Calculated properties

compound	space group	theory	net magnetic moment [μB per atom]
BaPtGe	P213	DFT-r2SCAN	0.00